Calculations on Pd5MgP (P4/mmm) (structure optimized with r2SCAN) with LAK yield a mean Fermi velocity vF of 6.76 ×10⁵ m/s.
With HSE06 on r²SCAN geometries, we obtain for an O atom (bonded to 2 In and 1 Ga; 2.98 Å from the defect) at interstitial H (charge +1; as a hydroxyl; nearest metals Zn at 2.5 Å, Zn at 2.5 Å, In at 2.6 Å, Zn at 2.7 Å and In at 2.7 Å) in a-In–Ga–Zn–O with cation ratio In:Ga:Zn = 1:1:4 (remark: such values missed their lab check; a learned potential made the glass; includes a lasting rearrangement of the glass) a C_Q(¹⁷O) of 4.26 MHz.
Calculations on the reaction CH3C(CH2)(CH3)NH2* + O* → CH3C(CH)(CH3)NH2* + OH* on Mo(110) with harmonic transition-state theory on RPBE//rev-vdW-DF2 yield a log10 of the forward rate constant in site⁻¹ s⁻¹ at 200 °C and unit coverages of -1.5, a log10 of the forward rate constant in site⁻¹ s⁻¹ at 300 °C and unit coverages of 1.1, a log10 of the forward rate constant in site⁻¹ s⁻¹ at 400 °C and unit coverages of 2.9 and a log10 of the site-normalized backward rate constant in s⁻¹ at unit coverages, 300 °C of 6.2.
With optB88-vdW//rev-vdW-DF2, we obtain for the reaction SiCl* → Cl* + Si* on Ru/Si-terminated CsCl-type RuSi(110) (remark: not checked against measurements) a reaction energy at infinite separation of the adsorbed species of 0.72 eV.
With RPBE//r²SCAN+rVV10, we obtain for the reaction Br(g) → Br(surface) on initially bare Al(110), after adsorbing 8.9 Br per nm² (0.90 nm² cell) (remark: r2SCAN+rVV10 missed its lab check; a rebuilt layer, which a real surface needn't reach) an average reaction energy from zero to this coverage of -2.70 eV.
With harmonic transition-state theory on rev-vdW-DF2, we obtain for the transfer of one chlorine atom from adsorbed MoO(NH3)Cl2 to the Mo/N-terminated β-Mo2N(001) surface to leave adsorbed MoO(NH3)Cl (remark: this method missed its lab check on barriers) a log10(kf/s⁻¹) at 200 °C of 12.6, a log10(kf/s⁻¹) at 300 °C of 12.6, a log10(kf/s⁻¹) at 400 °C of 12.6 and a log10 of the site-normalized backward rate constant in s⁻¹ at unit coverages, 300 °C of 9.2.
With a mean-field microkinetic model on r²SCAN+rVV10//rev-vdW-DF2 (worse than guessing on published processes), we obtain for thermal atomic layer deposition of rhodium on Rh(111) from (1,3-butadiene)(cyclopentadienyl)rhodium with N2O as the co-reactant (doses: 10 Pa for 2 s then 100 Pa for 10 s, with 5 s purges) (remark: this model missed its lab check; the precursor already loosens a ligand as it lands; the model has no sink for the precursor's carbon, so any that stays limits growth; the slab's lower magnetic state isn't used; self-limited growth) a net growth per cycle (GPC) of Rh at 400 °C of 2.4 atoms/nm².
Calculations on a pristine free-standing hexagonal SiO2 bilayer with one Se atom on it (where the atom lands) with r²SCAN+rVV10 yield a distance from the midplane of the sheet of 4.63 Å, a Bader charge on Se of 0.01 e, a magnetic moment in the PAW sphere of Se of 1.12 μB, a closest Se···O contact distance between guest and sheet of 3.36 Å, a closest Se···Si contact distance between guest and sheet of 4.00 Å and a displacement of the most displaced sheet atom of 0.02 Å.
With HSE06-D3(BJ)//r²SCAN+rVV10, we obtain for the ligand transfer F* + Zn(CH3)2 → CH3* + ZnF(CH3), which hands CH3 to a top Al atom (originally bonded to 3 O and 3 F) on fluorinated α-Al2O3(0001), with 15.3 F per nm² (1.37 nm² cell) (remark: r2SCAN+rVV10 missed its lab check on barriers; a surface atom is also pulled from its site; the product has a lower form) an overall barrier including desorption (largest rise from any state to a later one) of 3.44 eV.
With DFT (LDA), we obtain for wurtzite GaN with Sc on 50% of the cation sites ((0001) film at -2% biaxial strain, one quasi-random Ga24Sc24N48 cell) (remark: the same calculation in r2SCAN+rVV10 missed its lab check) an ε∞,⊥ of 6.29 and an ε∞ parallel to c of 6.56.
With ωB97X-D3(BJ), we obtain for gaseous Ni(CO)2(PF3)⁺ (doublet, cation of: dicarbonyl(trifluorophosphine)nickel) a Hirshfeld charge of the nickel atom of 0.21 e, a Hirshfeld fragment charge of each CO ligand of 0.24 e, a net Hirshfeld charge of the PF3 fragment of 0.32 e, a Hirshfeld spin density on Ni of 0.88, a Hirshfeld spin population per carbonyl ligand of 0.04 and a Hirshfeld spin population on the trifluorophosphine ligand of 0.04.
Calculations on SiH3Cl on the bare RuAl(110) surface (molecular adsorption, coverage 1.00 nm⁻²) with RPBE (remark: the same calculation in r2SCAN+rVV10 missed its lab check; the program warned about an electronic state; at best metastable, as a reacted form is lower in r2SCAN+rVV10) yield a binding energy to the surface (negative if bound) of -0.02 eV.
With DFT-r2SCAN, we obtain for a Zn atom (bonded to 5 O; 3.47 Å from the defect) at an O vacancy holding one H (charge +1; as H on metal; the missing O was bonded to 1 In, 1 Ga and 1 Zn; nearest metals Ga at 1.6 Å, Zn at 2.0 Å, In at 2.4 Å, Zn at 3.5 Å and Zn at 3.7 Å) in a-In–Ga–Zn–O with cation ratio In:Ga:Zn = 2:1:2 (remark: such values missed their lab check; a learned potential made the glass) a QCC C_Q for Zn-67 of -14.3 MHz and an asymmetry ηQ of the quadrupole coupling tensor of 0.83.
Calculations on CuScSi (Pnma) (structure optimized with r2SCAN, axes chosen so that c > a > b) with DFT-r2SCAN yield a Sharvin conductance per unit area through the (111) plane of 0.229 ×10¹⁵ S/m².
With PW6B95-D3(BJ)//ωB97X-D3(BJ), we obtain for the gas-phase ligand exchange MoBr4 + AlCl3 → MoBr3Cl + AlBrCl2 (remark: not checked against measurements) a heat of reaction ΔH at 298 K of 9.5 kJ/mol.
Calculations on Cr(CO)6 on fluorinated monoclinic HfO2(-111) with 18.3 F/nm² (molecular adsorption, coverage 0.76 nm⁻²) with HSE06-D3//r²SCAN+rVV10 (remark: not checked against measurements; the surface is metastable, as it has a lower form; a bond of the surface opens) yield a binding energy to the surface (negative if bound) of -0.76 eV.
Calculations on gaseous Sn(SiMe3)Cl3⁺ (doublet, cation of: trichloro(trimethylsilyl)tin) with ωB97X-D3(BJ) yield a Hirshfeld charge of the tin atom of 0.56 e, a Hirshfeld charge on the trimethylsilyl ligand of 0.64 e, a charge on each chlorine atom by Hirshfeld partitioning of -0.06 e, a Hirshfeld spin density on Sn of 0.30, a Hirshfeld spin population on the trimethylsilyl ligand of 0.39 and a spin population (Hirshfeld) of each chlorine atom of 0.10.
With ωB97M-V/SMD//B3LYP-D4 with no outer waters and a literature proton hydration energy, we obtain for the aqueous half-reaction [Ru(NH3)5(H2O)]³⁺ + e⁻ ⇌ [Ru(NH3)5(H2O)]²⁺ (remark: this method missed its lab check; the method's mean absolute error on like measurements is 0.49 V) an E⁰ vs. standard hydrogen electrode of 0.48 V.
With DFT-r2SCAN, we obtain for the 10 O atoms (those within 4 Å of the defect) at an O vacancy (charge +2; the missing O was bonded to 2 Ga and 1 Zn; nearest metals Ga at 2.3 Å, Zn at 2.7 Å, Ga at 3.2 Å, Ga at 3.4 Å and Zn at 3.5 Å) in a-In–Ga–Zn–O with cation ratio In:Ga:Zn = 1:3:2 (remark: not checked against measurements; a learned potential made the glass; without the cell's charged background, about 0.2 eV higher per unit of positive charge) a mean initial-state ΔEB(O 1s) relative to the same atoms with no defect of 0.27 eV.
With DFT-PBEsol, we obtain for the S interstitial in IGZO (P2/m) (ordered cations, minimum-energy point on the diffusion path) (remark: a rival form or path lies close; not checked against measurements) an Ω_rel at q = 0 of 20.5 Å³.
With rev-vdW-DF2, we obtain for Al(CH3CH(CH2)CH3)(iPr-amd) adsorbed on Al/Ni-terminated NiAl(110) (iPr-amd: N,N'-diisopropylacetamidinate) a maximum C–N bond distance in the adsorbate of 1.50 Å.
With r²SCAN-D4//ωB97X-D3(BJ), we obtain for gaseous Mo(CO)2(PF3) (name: dicarbonyl(trifluorophosphine)molybdenum) (remark: not checked against measurements) a VIE of 8.42 eV, an AIE of 8.13 eV, an electron affinity (vertical) of 1.36 eV, an adiabatic electron affinity of 1.50 eV and a vertical detachment energy of the anion of 1.54 eV.
With RPBE//rev-vdW-DF2, we obtain for SiH3OC(CH3)(CHC(CH3)(O))* on Si-terminated NiSi2(111) (remark: the same calculation in rev-vdW-DF2 missed its lab check; a lower, chelated state may have been missed) a ΔE_ads (negative for stable adsorption) of -0.32 eV and a formation energy referenced to gas-phase CH4, H2O, SiH4 and H2 of 5.89 eV.
Calculations on CF2 adsorbed on amorphous SiO2 with 2.1 OSiMe3 and 2.1 OH per nm² (coverage 0.69 per nm², intact) with r²SCAN+rVV10 (remark: one small patch, and a learned potential made the glass; the surface is metastable, as it has a lower form; at best metastable, as a reacted form is lower in r2SCAN+rVV10) yield a shortest non-bonded adsorbate C to surface H distance of 2.23 Å and a largest change in carbon-fluorine bond length on adsorption of -0.009 Å.